- MnPt7 (I4/mmm, No. 139), Co substitutional on Mn, 1 in 4: DFT-r2SCAN electronic DOS in a window of about ±0.4 eV centered on the Fermi energy 1.005 states/eV per atom, spin polarisation of the electronic states near the Fermi level 2.88 %, total magnetic moment per cell 1.623 μB, largest single-site spin moment (m_max) 4.285 μB
- La3Pd (Cmcm), (110) surface, 11.0 Å film: HSE12 electronic DOS in a window of about ±0.4 eV centered on the Fermi energy 0.865 states/eV per atom
- Cu2GeS2Se (Imm2), Sb substituting for Ge, 1 in 5: DFT-r2SCAN electronic DOS in a window of about ±0.4 eV centered on the Fermi energy 0.237 states/eV per atom
- Sr2Au3AgGa4 (P-4m2), neutral Sr vacancy, 30-atom cell: DFT-r2SCAN electronic DOS in a window of about ±0.4 eV centered on the Fermi energy 0.424 states/eV per atom
- Co6FeP4 (P-6m2, No. 187), neutral Co vacancy defect (4-fold site), 33-atom cell: mBEEF (remark: not the ground state) electronic DOS in a window of about ±0.4 eV centered on the Fermi energy 0.512 states/eV per atom, spin polarisation of the electronic states near the Fermi level -27.69 %, total magnetic moment per cell 10.52 μB, largest single-site spin moment (m_max) 3.044 μB
- Hf2Ir6Sc3Zr (Cmmm, No. 65): TPSS electronic DOS in a window of about ±0.4 eV centered on the Fermi energy 0.559 states/eV per atom
- Ti6TaAlC4 (P-6m2), neutral H interstitial, 48-atom cell: DFT-r2SCAN electronic DOS in a window of about ±0.4 eV centered on the Fermi energy 0.437 states/eV per atom
- ScZnIn2 (P4/mmm), neutral B interstitial, 32-atom cell: DFT-r2SCAN electronic DOS in a window of about ±0.4 eV centered on the Fermi energy 0.349 states/eV per atom
- Cu6Ni5 (C2/m, No. 12): DFT-PBEsol electronic DOS in a window of about ±0.4 eV centered on the Fermi energy 1.219 states/eV per atom
- ZrFeCo4 (F-43m): DFT-r2SCAN electronic DOS in a window of about ±0.4 eV centered on the Fermi energy 0.936 states/eV per atom, spin polarisation of the electronic states near the Fermi level -58.03 %, largest single-site spin moment (m_max) 3.083 μB
- Sn4Ge3C (P-43m): AM05 electronic DOS in a window of about ±0.4 eV centered on the Fermi energy 0.145 states/eV per atom
- C3Ge8Si5 (Cm, No. 8), P substitutional on Si (site 1 of 5), 1 in 15: r2SCAN+SOC electronic DOS in a window of about ±0.4 eV centered on the Fermi energy 0.144 states/eV per atom
- Al7Au16Ge (Fmmm, No. 69), close pair: r2SCAN+D3(BJ) electronic DOS in a window of about ±0.4 eV centered on the Fermi energy 0.230 states/eV per atom
- Ag6MgY (C2/m, No. 12), neutral Ag vacancy defect (next to 8 Ag, 3 Mg and 1 Y), 32-atom cell: DFT-HSE06 electronic DOS in a window of about ±0.4 eV centered on the Fermi energy 0.345 states/eV per atom
- Zr2Pd9Cu (P4/mmm), neutral Pd vacancy (site 4 of 4), 24-atom cell: DFT-HSE06 electronic DOS in a window of about ±0.4 eV centered on the Fermi energy 0.348 states/eV per atom
- Sc4PAsBi2 (P2/m): DFT (LDA) electronic DOS in a window of about ±0.4 eV centered on the Fermi energy 0.335 states/eV per atom